Simulation summary

At the HISS level, the (001) surface of Fe5Al6 [Immm] (5.9 Å film) shows a magnetic moment of 1.24 Bohr magnetons per atom.

According to r²SCAN+D3(BJ), substitutional Br on the Se site (site 2 of 4) in In5Ga3Se4S4 [P1] (1 in 8) (remark: doubtful: the moment doesn't fit the electron count, so bands are partly filled on this k-mesh) has a net magnetic moment of the simulation cell (spin only) of 0.556 Bohr magnetons and a maximum site-projected spin moment of 0.064 Bohr magnetons.

According to r2SCAN, substitutional Zn on the Co site in Co2HfSi2 [I4/mmm] (1 in 10) has a cell parameter a of 3.712 Å, a length of lattice vector c of 9.621 Å, an average nearest-neighbor distance at the 4-coordinate dopant site of 2.331 Å and an atomic volume change ΔΩ/Ω_0 of 1.474 %.

At the r²SCAN+SOC level, a neutral In-site vacancy (6-fold site) in Pd2CuIn4 [R-3m] (28-atom cell) shows a density of states N(E) averaged over approximately E_F ± 0.4 eV of 0.437 states/eV per atom.

According to LDA, ordered MoS0.6Se1.4 [Cm] (remark: doubtful: it includes the strain energy of another functional's geometry) has a ΔH_f of -0.80 eV per atom.

According to HSE06, a neutral Au-site vacancy (next to 3 Al, 3 Au and 3 Ga) in Au3GaAl2 [P2_1/m] (24-atom cell, from the pure elements) (remark: doubtful: it includes the strain energy of another functional's geometry) has a defect formation enthalpy ΔH_f of 1.09 eV.

At the r2SCAN level, AgCu2 [C2/m] shows a density of states N(E) averaged over approximately E_F ± 0.4 eV of 0.293 states/eV per atom.

At the HSE06 level, substitutional Zn on the Sn site (4-fold site) in La2Cu4AlSn3 [C222] (1 in 9) shows a substitution energy E_sub of 0.61 eV.

At the r2SCAN level, a neutral Al interstitial in Ga6AlP3As4 [Cm] (42-atom cell, from the pure elements) (remark: doubtful: a label or description may not fit the structure that was computed) shows a defect formation enthalpy ΔH_f of 3.35 eV.

According to HSE06, a neutral Ga-site vacancy (site 5 of 7) in Ga7P3As4 [R3m] (42-atom cell) (remark: doubtful: the moment doesn't fit the electron count, so bands are partly filled on this k-mesh) has a computed largest E_g near the Fermi energy of 0.795 eV, a computed E_LUMO − E_HOMO of 0.000 eV, a net magnetic moment of the simulation cell (spin only) of 1.505 Bohr magnetons and a maximum site-projected spin moment of 0.370 Bohr magnetons.

At the optB88-vdW level, substitutional Cu on the Ni site (6-fold site) in Ni2AgAl3 [P3m1] (1 in 8) (remark: doubtful: it includes the strain energy of another functional's geometry) shows a substitution energy E_sub of 0.73 eV.

According to PBEsol, a neutral O vacancy in calcite-type FeBO3 [R-3c] (40-atom cell) has a net magnetic moment of the simulation cell (spin only) of 0.008 Bohr magnetons and a maximum site-projected spin moment of 3.586 Bohr magnetons.

At the HSE06 level, substitutional Sn on the Sb site in BaCuSb [P6_3/mmc] (1 in 8) (remark: doubtful) shows a net magnetic moment of the simulation cell (spin only) of 0.000 Bohr magnetons and a maximum site-projected spin moment of 0.000 Bohr magnetons.

According to N12, As substituting for Cu in Cu [Fm-3m] (1 in 27) (remark: doubtful) has a substitution energy E_sub of -0.15 eV.

According to HSE06, the (010) surface of In3Al2P5 [C2/m] (3.7 Å film) (remark: doubtful: this k-mesh is coarse for a metal) has an IP of 5.14 eV.

At the LDA level, a (10-10) thin film of Nb6CN2 (about 9 Å thick (on the ordered crystal's own axes)) shows a density of states N(E) averaged over approximately E_F ± 0.2 eV of 0.695 states/eV per atom.